Within HSEsol, SnGe3Se2STe (Pm) (remark: doubtful: it includes the strain energy of another functional's geometry) is found to have an energy of mixing from SnGe3Se3Te and SnGe3S3Te in the Pm structure of 4.200 meV/atom.